Relaxed structures from a DFT study of Hg on Zn's site at the threading screw (c-type) dislocation in ZnO (P63mc)

They can include metastable forms and reference structures, such as a clean host or a free molecule. Learned potentials proposed many of the starting structures, and made any amorphous part.

The defect in the dipole's cell (HgO336Zn335, charge -1), relaxed in r2SCAN:
672
Lattice="17.7143 -19.567 2.6031 20.9673 19.567 -2.603 0 0 10.4225" pbc="T T T"
O 27.654 12.124 -1.478
O 18.056 12.102 -1.398
O 16.482 14.867 -1.407
O 21.241 12.125 -1.256
O 24.452 12.131 -1.285
Zn 14.756 10.25 -1.073
O 19.63 14.957 -1.14
O 22.848 14.95 -1.084
Zn 16.393 7.487 -0.857
Zn 27.7 10.242 -0.903
Zn 16.383 12.99 -0.857
Zn 26.083 7.44 -0.777
Zn 18.006 10.237 -0.792
O 21.228 17.761 -0.807
Zn 19.61 7.439 -0.669
Zn 21.23 10.245 -0.672
Zn 24.466 10.247 -0.709
Zn 26.093 13.042 -0.691
Zn 17.985 4.657 -0.582
Zn 22.85 7.443 -0.643
Zn 22.849 13.044 -0.582
Zn 19.61 13.051 -0.639
Zn 24.481 4.641 -0.546
Zn 21.227 4.655 -0.485
Zn 17.966 15.834 -0.522
Zn 21.225 15.834 -0.381
Zn 19.614 1.883 -0.241
Zn 22.856 1.875 -0.24
O 35.633 1.867 -0.217
O 5.125 4.647 -0.097
Zn 1.874 0.897 0.121
Zn 5.116 0.889 0.114
O 32.316 1.873 0.101
O 8.3 4.773 0.094
Zn 14.581 -0.883 0.185
Zn 27.581 -0.864 0.181
Zn 8.315 0.845 0.203
Zn 37.302 0.891 0.178
O 9.766 2.13 0.182
Zn 33.975 0.866 0.317
O 34.041 4.659 0.257
O 9.989 7.455 0.42
Zn 16.34 -3.659 0.521
Zn 26.045 -3.671 0.518
Zn 6.727 3.663 0.513
O 11.454 -4.645 0.627
O 11.645 4.649 0.608
O 11.592 10.252 0.557
O 30.965 -4.657 0.652
Zn 30.798 -1.531 0.736
O 30.815 4.66 0.716
Zn 11.536 1.545 0.76
O 13.213 7.469 0.784
Zn 27.601 -6.589 0.924
Zn 29.146 -3.939 0.945
Zn 13.126 -3.583 0.864
Zn 9.827 3.926 0.935
Zn 8.278 6.579 0.862
O 29.243 7.453 0.924
O 14.811 10.277 0.908
Zn 32.491 3.601 0.973
O 8.283 -4.614 1.103
O 13.441 1.999 1.083
O 14.831 4.7 1.138
O 16.424 7.473 1.121
O 27.634 10.246 1.075
O 16.421 13.088 1.115
O 32.734 -1.969 1.205
O 9.96 -1.714 1.217
O 29.212 1.805 1.206
O 27.599 4.648 1.161
Zn 11.539 6.53 1.219
O 26.02 7.45 1.2
O 18.027 10.273 1.184
Zn 11.567 -6.497 1.254
Zn 30.866 -6.518 1.309
O 19.611 7.437 1.308
O 22.822 7.444 1.337
O 21.225 10.266 1.307
O 24.43 10.273 1.269
O 19.63 13.096 1.339
O 26.044 13.09 1.29
Zn 9.952 -9.322 1.394
O 5.105 -4.616 1.42
O 17.987 4.614 1.397
O 24.425 4.623 1.436
Zn 30.924 6.506 1.364
Zn 13.14 9.344 1.378
O 22.834 13.085 1.395
Zn 9.975 -3.69 1.521
O 21.205 4.62 1.495
Zn 29.306 9.316 1.549
Zn 14.738 12.149 1.532
O 18.015 15.912 1.456
Zn 8.352 -6.511 1.627
O 6.716 -1.812 1.595
O 26.017 1.825 1.606
Zn 29.298 3.755 1.581
O 21.229 15.889 1.597
Zn 32.487 -3.838 1.683
O 16.345 1.772 1.663
O 19.577 1.81 1.74
O 22.81 1.815 1.742
Zn 13.146 3.832 1.66
Zn 27.686 6.532 1.715
Zn 14.753 6.592 1.654
Zn 16.365 9.355 1.7
O 3.502 -1.811 1.761
O 35.697 -1.779 1.76
Zn 26.063 9.316 1.811
Zn 17.984 12.135 1.835
Zn 27.67 12.081 1.763
Zn 16.319 14.954 1.806
Zn 17.969 6.523 1.901
Zn 19.599 9.32 1.893
Zn 22.836 9.323 1.933
Zn 24.457 12.122 1.947
Zn 6.762 -3.742 2.02
Zn 16.331 3.725 1.994
Zn 26.079 3.748 2.046
Zn 21.212 6.524 2.007
Zn 24.452 6.524 1.951
Zn 21.216 12.121 1.975
O 17.908 -0.991 2.079
O 21.168 -0.977 2.061
O 24.4 -0.98 2.081
O 1.874 0.98 2.103
O 5.137 0.983 2.102
Zn 19.584 14.921 2.092
Zn 22.838 14.907 2.147
Zn 3.509 -3.736 2.191
O 14.551 -1.047 2.218
O 27.552 -0.997 2.169
Zn 30.44 0.82 2.206
O 8.36 1.014 2.204
O 37.286 0.989 2.16
Zn 19.578 3.736 2.173
Zn 22.827 3.736 2.183
Zn 8.267 -0.924 2.29
Zn 11.064 -0.636 2.267
Zn 27.588 0.939 2.282
Zn 14.627 0.961 2.288
O 33.939 1.023 2.335
O 19.565 -3.755 2.359
O 22.814 -3.758 2.371
Zn 33.968 -1 2.435
Zn 24.434 0.957 2.446
Zn 21.212 17.687 2.414
O 19.586 -14.919 2.457
O 21.196 -6.533 2.55
O 16.317 -3.753 2.499
O 26.061 -3.766 2.512
Zn 1.886 -0.951 2.513
Zn 5.128 -0.958 2.459
O 30.591 -1.014 2.545
Zn 37.311 -0.953 2.528
Zn 17.952 0.948 2.451
Zn 21.195 0.951 2.476
O 6.753 3.756 2.503
O 16.322 -14.919 2.559
O 17.963 -12.135 2.646
O 21.207 -12.125 2.611
O 19.584 -9.33 2.644
O 17.961 -6.531 2.611
O 24.443 -6.545 2.642
O 24.42 -12.086 2.726
O 22.813 -9.315 2.672
O 11.547 1.126 2.705
O 14.723 -12.115 2.837
O 16.353 -9.34 2.765
O 14.725 -6.572 2.822
Zn 16.28 -1.806 2.85
Zn 19.546 -1.832 2.792
Zn 22.78 -1.834 2.802
Zn 3.502 1.825 2.825
O 8.349 6.569 2.839
O 26.065 -9.345 2.857
O 27.665 -6.579 2.901
O 29.262 -3.862 2.902
O 13.077 -3.797 2.852
Zn 25.96 -1.836 2.923
Zn 6.722 1.825 2.928
O 9.952 3.852 2.887
Zn 17.971 -15.888 3.038
Zn 21.206 -15.892 3.011
O 13.106 -9.319 3.03
Zn 35.661 1.793 2.956
O 32.444 3.79 2.961
O 9.992 9.322 3.015
O 11.478 -12.111 3.142
Zn 17.966 -4.624 3.12
Zn 21.186 -4.629 3.054
Zn 24.409 -4.637 3.128
Zn 5.102 4.63 3.124
Zn 14.739 -15.907 3.219
Zn 19.594 -13.09 3.198
Zn 22.808 -13.089 3.241
Zn 19.59 -7.448 3.229
O 11.494 -6.509 3.235
Zn 28.989 -1.932 3.152
Zn 9.821 1.923 3.23
O 11.602 6.5 3.202
Zn 16.369 -13.092 3.308
Zn 17.991 -10.28 3.312
Zn 21.198 -10.268 3.27
Zn 22.798 -7.434 3.252
O 30.914 -6.509 3.292
Zn 14.772 -4.673 3.322
O 30.851 6.505 3.345
Zn 24.394 -10.238 3.388
O 9.887 -9.311 3.372
Zn 16.391 -7.462 3.357
Zn 25.998 -7.466 3.433
Zn 27.567 -4.687 3.423
Zn 13.19 -1.935 3.414
Zn 8.255 4.685 3.401
Zn 34.143 4.665 3.426
O 13.209 9.299 3.358
Zn 14.772 -10.261 3.501
O 9.771 -3.838 3.49
Zn 32.593 1.92 3.512
O 29.249 9.311 3.529
O 14.823 12.119 3.511
Zn 13.151 -13.072 3.559
Zn 27.639 -10.241 3.64
O 8.255 -6.547 3.607
O 32.503 -3.708 3.622
O 13.142 3.589 3.628
O 29.135 3.825 3.56
O 14.789 6.463 3.628
Zn 9.927 7.454 3.638
Zn 13.169 -7.452 3.657
Zn 29.24 -7.435 3.74
O 27.61 6.548 3.695
O 16.411 9.292 3.677
O 27.637 12.107 3.741
Zn 11.558 -10.262 3.809
Zn 11.548 -4.624 3.826
O 26.026 9.323 3.789
Zn 11.545 10.271 3.792
O 18.035 12.114 3.811
O 16.451 14.953 3.785
Zn 30.81 -4.631 3.9
Zn 11.478 4.648 3.862
Zn 30.91 4.613 3.921
O 18 6.467 3.88
O 24.423 6.48 3.932
O 19.624 9.291 3.87
O 22.832 9.303 3.912
O 24.446 12.141 3.925
Zn 9.954 -7.456 4.024
O 6.686 -3.648 4.009
O 11.346 -1.371 3.98
O 30.743 1.328 4.013
O 16.371 3.648 3.972
O 26.024 3.653 4.035
O 21.216 6.481 3.985
Zn 13.125 7.451 4.032
O 21.237 12.122 3.955
Zn 29.309 7.442 4.141
Zn 14.751 10.259 4.139
O 19.635 14.942 4.075
O 22.855 14.951 4.127
O 3.474 -3.676 4.17
O 19.589 3.677 4.151
O 22.808 3.675 4.162
O 8.184 -0.791 4.27
O 14.613 0.841 4.287
O 27.534 0.796 4.272
Zn 12.774 1.731 4.349
Zn 14.689 4.617 4.33
Zn 16.349 7.441 4.349
Zn 27.69 10.227 4.317
Zn 16.37 13.057 4.308
Zn 8.279 -4.764 4.387
Zn 9.56 -2.143 4.358
O 5.069 -0.878 4.438
O 34.08 -0.786 4.431
O 17.932 0.891 4.428
O 24.396 0.875 4.428
Zn 28.949 2.1 4.39
Zn 27.626 4.744 4.435
Zn 26.045 7.474 4.443
Zn 17.98 10.241 4.408
O 21.26 17.754 4.396
Hg 31.82 -1.522 4.466
O 1.866 -0.89 4.491
O 37.318 -0.885 4.503
O 21.18 0.892 4.455
Zn 19.584 7.439 4.537
Zn 21.215 10.242 4.539
Zn 24.448 10.261 4.505
Zn 26.088 13.052 4.522
Zn 5.11 -4.656 4.646
Zn 17.937 4.643 4.631
Zn 22.828 7.448 4.571
Zn 19.602 13.037 4.572
Zn 22.841 13.046 4.63
Zn 21.196 4.656 4.725
Zn 24.439 4.651 4.665
Zn 17.981 15.824 4.688
O 16.345 -1.876 4.838
O 19.586 -1.876 4.772
O 22.842 -1.882 4.783
O 3.531 1.873 4.806
Zn 16.239 1.859 4.794
Zn 21.23 15.83 4.824
Zn 6.684 -1.873 4.919
O 26.132 -1.874 4.905
Zn 35.636 -1.869 4.901
O 6.825 1.863 4.911
Zn 26.016 1.866 4.911
O 35.721 1.901 4.944
O 17.965 -15.813 5.018
O 21.217 -15.818 4.991
O 21.213 -4.653 5.034
Zn 3.48 -1.883 4.998
Zn 19.55 1.878 4.962
Zn 22.799 1.877 4.977
O 24.479 -4.655 5.111
O 17.961 -4.65 5.099
O 29.43 -1.918 5.098
O 5.156 4.641 5.107
O 14.713 -15.822 5.196
O 19.599 -13.039 5.176
O 22.835 -13.032 5.221
O 21.216 -10.239 5.249
O 19.593 -7.446 5.208
O 22.839 -7.435 5.231
O 10.152 1.883 5.161
O 16.35 -13.039 5.286
O 17.986 -10.26 5.289
O 16.381 -7.486 5.334
O 14.789 -4.773 5.301
Zn 17.973 -0.886 5.302
Zn 21.212 -0.899 5.293
Zn 24.464 -0.896 5.318
Zn 1.901 0.898 5.332
Zn 5.159 0.891 5.33
O 24.45 -10.226 5.364
O 26.084 -7.455 5.409
O 27.737 -4.665 5.395
O 13.326 -2.126 5.388
Zn 27.799 -0.885 5.399
Zn 14.777 -0.841 5.403
Zn 8.499 0.886 5.409
Zn 37.344 0.888 5.38
O 8.41 4.651 5.37
O 34.141 4.777 5.407
Zn 17.963 -17.739 5.453
O 13.116 -13.001 5.534
O 14.735 -10.233 5.479
Zn 34.166 0.863 5.548
O 32.677 2.12 5.495
O 13.102 -7.457 5.64
Zn 19.596 -3.676 5.593
Zn 22.833 -3.686 5.6
O 10.004 7.446 5.617
Zn 19.596 -14.943 5.689
O 29.344 -7.447 5.722
Zn 16.363 -3.66 5.711
Zn 26.07 -3.673 5.749
Zn 6.747 3.661 5.744
Zn 16.368 -14.949 5.793
Zn 21.205 -12.119 5.843
O 11.497 -10.256 5.79
Zn 17.994 -6.479 5.838
Zn 21.209 -6.479 5.785
O 11.448 -4.644 5.824
O 11.634 4.647 5.834
O 11.598 10.246 5.77
Zn 17.995 -12.139 5.879
Zn 19.601 -9.301 5.877
Zn 22.809 -9.286 5.91
Zn 24.438 -6.477 5.88
O 31 -4.615 5.895
O 30.803 4.645 5.918
Zn 24.399 -12.096 5.974
Zn 16.405 -9.334 6
O 9.881 -7.46 6.006
Zn 11.556 -1.535 5.97
O 13.202 7.445 6.008
Zn 14.787 -12.115 6.057
Zn 26.038 -9.305 6.089
Zn 14.813 -6.576 6.074
Zn 27.661 -6.496 6.122
Zn 13.266 -3.92 6.143
Zn 29.292 -3.609 6.091
Zn 30.917 1.549 6.061
Zn 9.962 3.589 6.077
Zn 8.334 6.495 6.056
O 29.234 7.473 6.123
O 14.811 10.253 6.117
Zn 13.167 -9.327 6.26
O 9.651 -1.993 6.301
O 29.014 1.975 6.343
Zn 32.624 3.916 6.253
O 14.81 4.617 6.303
O 16.409 7.44 6.325
O 27.649 10.287 6.296
O 16.462 13.001 6.287
Zn 11.563 -12.133 6.385
Zn 11.556 -6.523 6.438
O 8.264 -4.693 6.361
O 13.134 1.721 6.416
O 27.599 4.695 6.411
O 26.017 7.475 6.42
O 18.035 10.231 6.385
Zn 30.867 -6.468 6.534
Zn 11.525 6.502 6.456
Zn 30.907 6.521 6.55
O 19.618 7.425 6.516
O 22.829 7.441 6.55
O 21.233 10.262 6.518
O 24.435 10.284 6.483
O 26.061 13.106 6.501
Zn 9.956 -9.333 6.603
O 5.106 -4.606 6.626
O 17.99 4.616 6.614
O 24.437 4.613 6.645
Zn 13.141 9.324 6.587
O 19.641 13.083 6.553
O 22.846 13.088 6.608
O 32.604 -1.685 6.722
Zn 13.118 3.698 6.723
O 21.218 4.614 6.706
Zn 14.754 12.126 6.728
O 18.053 15.916 6.677
Zn 32.486 -3.668 6.818
O 16.377 1.815 6.79
Zn 14.741 6.516 6.826
Zn 29.312 9.334 6.762
O 21.258 15.892 6.803
Zn 8.342 -6.583 6.877
Zn 9.95 -3.823 6.878
O 6.749 -1.767 6.891
O 35.789 -1.813 6.895
O 19.592 1.812 6.944
O 26.071 1.768 6.887
Zn 29.282 3.821 6.928
Zn 16.364 9.324 6.9
O 3.518 -1.806 6.979
O 22.833 1.804 6.958
Zn 27.683 6.581 6.954
Zn 26.076 9.347 7.028
Zn 18.019 12.078 7.048
Zn 16.465 14.793 7.048
Zn 17.97 6.525 7.11
Zn 19.613 9.304 7.104
Zn 22.847 9.321 7.144
Zn 6.763 -3.72 7.221
Zn 16.332 3.746 7.216
Zn 26.089 3.717 7.245
Zn 21.22 6.518 7.218
Zn 24.459 6.517 7.163
Zn 21.235 12.116 7.187
Zn 24.477 12.135 7.158
O 17.953 -0.98 7.29
O 21.215 -0.98 7.274
O 24.484 -0.997 7.298
O 1.9 0.981 7.315
O 5.171 0.995 7.313
Zn 19.628 14.908 7.303
O 17.987 -17.686 7.434
Zn 3.514 -3.733 7.408
O 27.848 -1.065 7.422
O 14.733 -1.007 7.403
O 8.531 1.05 7.442
O 37.322 0.988 7.37
Zn 19.586 3.737 7.378
Zn 22.839 3.729 7.398
Zn 22.868 14.911 7.358
Zn 8.47 -0.958 7.513
Zn 12.021 0.653 7.47
Zn 14.824 0.931 7.489
Zn 27.777 0.939 7.51
O 34.095 1.039 7.546
O 22.842 -3.763 7.579
O 19.591 -3.75 7.573
Zn 34.268 -0.908 7.635
Zn 17.966 0.961 7.647
Zn 21.272 17.682 7.636
O 19.608 -14.917 7.669
O 16.339 -3.751 7.702
O 26.095 -3.771 7.726
Zn 37.367 -0.953 7.732
Zn 1.905 -0.949 7.728
Zn 5.143 -0.945 7.685
Zn 31.475 -0.543 7.662
Zn 24.458 0.942 7.672
Zn 21.208 0.951 7.686
O 6.769 3.753 7.722
O 16.357 -14.902 7.773
O 21.227 -12.129 7.822
O 17.976 -6.53 7.818
O 21.212 -6.536 7.763
O 17.983 -12.126 7.857
O 24.464 -12.129 7.948
O 19.598 -9.329 7.855
O 22.834 -9.328 7.887
O 24.456 -6.54 7.858
O 11.548 -1.112 7.911
O 14.76 -12.07 8.036
O 16.371 -9.324 7.977
Zn 19.588 -1.825 8.006
Zn 22.84 -1.837 8.005
O 30.889 1.185 8.046
Zn 3.531 1.831 8.032
O 8.362 6.571 8.032
O 26.074 -9.35 8.064
O 14.747 -6.56 8.051
O 27.691 -6.585 8.094
O 13.142 -3.844 8.095
O 29.338 -3.823 8.076
Zn 16.37 -1.82 8.123
Zn 26.112 -1.822 8.063
Zn 6.802 1.807 8.077
O 10.011 3.8 8.065
Zn 17.992 -15.886 8.25
Zn 21.228 -15.89 8.22
O 13.109 -9.308 8.24
Zn 35.751 1.841 8.225
O 32.498 3.863 8.207
O 9.982 9.313 8.225
Zn 17.992 -4.625 8.32
Zn 21.212 -4.629 8.265
Zn 5.118 4.62 8.346
Zn 14.766 -15.886 8.411
Zn 19.609 -13.088 8.41
O 11.486 -12.1 8.368
Zn 19.604 -7.447 8.44
O 11.493 -6.49 8.421
Zn 24.441 -4.628 8.352
Zn 13.272 -1.913 8.43
O 11.6 6.51 8.437
Zn 16.385 -13.077 8.515
Zn 22.825 -13.096 8.455
Zn 18.004 -10.275 8.526
Zn 21.211 -10.27 8.482
Zn 22.816 -7.442 8.462
O 30.929 -6.512 8.516
Zn 8.315 4.674 8.538
O 30.846 6.507 8.531
Zn 24.418 -10.267 8.591
O 9.889 -9.284 8.584
Zn 16.414 -7.456 8.583
Zn 26.022 -7.464 8.63
Zn 14.839 -4.675 8.608
Zn 27.64 -4.678 8.571
Zn 29.213 -1.956 8.617
Zn 9.895 1.939 8.63
Zn 32.636 1.946 8.593
O 13.21 9.309 8.568
Zn 14.787 -10.227 8.717
O 13.322 3.842 8.692
Zn 34.203 4.687 8.711
O 29.252 9.304 8.74
O 14.833 12.108 8.713
Zn 13.2 -12.989 8.786
Zn 27.644 -10.255 8.846
O 32.671 -3.853 8.796
O 9.955 -3.578 8.847
O 14.84 6.55 8.807
Zn 13.17 -7.438 8.857
O 8.307 -6.453 8.851
O 29.276 3.625 8.896
O 27.652 6.478 8.928
Zn 9.922 7.448 8.86
O 16.432 9.321 8.88
Zn 11.557 -10.242 9.023
Zn 29.252 -7.438 8.953
Zn 11.544 4.627 9.033
O 26.046 9.302 9.003
Zn 11.536 10.251 9
Zn 11.618 -4.636 9.077
Zn 30.879 -4.616 9.079
O 18.02 6.478 9.092
O 24.442 6.472 9.141
O 19.641 9.288 9.082
O 22.843 9.3 9.122
O 6.725 -3.642 9.198
O 31.057 -1.438 9.248
O 11.742 1.379 9.188
O 26.053 3.65 9.223
O 16.408 3.651 9.206
Zn 30.957 4.646 9.166
O 21.235 6.48 9.196
Zn 13.14 7.457 9.224
Zn 9.973 -7.434 9.257
O 3.507 -3.675 9.386
O 19.621 3.677 9.357
O 22.838 3.676 9.375
Zn 29.32 7.439 9.37
O 8.487 -0.837 9.511
O 14.904 0.794 9.47
O 27.767 0.827 9.506
Zn 6.746 -7.428 9.572
Zn 8.409 -4.605 9.553
Zn 10.334 -1.721 9.572
O 34.262 -0.804 9.607
O 18.022 0.88 9.626
O 24.469 0.886 9.648
Zn 29.568 1.76 9.588
Zn 13.529 2.148 9.562
Zn 27.721 4.626 9.61
Zn 14.815 4.767 9.586
Zn 32.882 -2.159 9.682
O 1.916 -0.893 9.706
O 5.163 -0.888 9.661
O 37.387 -0.879 9.71
O 21.229 0.892 9.664
Zn 5.16 -4.637 9.859
Zn 6.859 -1.853 10.021
O 19.545 -1.875 9.986
O 22.794 -1.886 9.984
O 26.012 -1.899 10.043
O 3.499 1.874 10.013
Zn 26.154 1.854 10.035
O 16.255 -1.862 10.107
O 6.744 1.877 10.065
Zn 16.407 1.875 10.113
O 17.979 -15.81 10.231
O 21.229 -15.813 10.199
O 21.187 -4.653 10.245
Zn 3.548 -1.877 10.202
Zn 35.78 -1.886 10.213
O 24.441 -4.663 10.331
O 17.927 -4.643 10.302
O 14.734 -15.797 10.399
O 19.595 -13.032 10.388
O 22.831 -13.043 10.433
O 19.572 -7.44 10.419
O 22.817 -7.442 10.439
O 12.925 -1.881 10.361
O 16.353 -13.023 10.496
O 17.968 -10.239 10.504
O 21.204 -10.241 10.46
O 27.609 -4.8 10.548
Zn 17.923 -0.889 10.518
Zn 21.176 -0.899 10.501
Zn 24.403 -0.895 10.517
O 24.43 -10.247 10.567
O 26.035 -7.505 10.608
O 16.337 -7.439 10.558
O 14.674 -4.649 10.577
O 29.001 -2.17 10.571
Zn 17.996 -17.735 10.667
O 14.73 -10.219 10.694
O 13.131 -12.995 10.761
O 13.085 -7.445 10.836
Zn 19.572 -3.677 10.802
Zn 22.807 -3.683 10.811
Zn 19.61 -14.937 10.9
O 29.321 -7.464 10.937
Zn 16.392 -14.929 11
O 11.495 -10.247 11
Zn 21.194 -6.48 10.994
Zn 17.997 -12.121 11.09
Zn 21.208 -12.121 11.054
Zn 19.595 -9.296 11.088
Zn 22.803 -9.292 11.116
Zn 17.978 -6.47 11.056
Zn 24.419 -6.487 11.082
Zn 24.405 -12.118 11.172
Zn 16.389 -9.297 11.213
O 9.89 -7.446 11.232
Zn 14.8 -12.095 11.283
Zn 26.015 -9.343 11.3
Zn 14.755 -6.49 11.27
Zn 13.162 -9.307 11.473
Zn 11.559 -12.125 11.585
O 17.954 -17.691 12.648
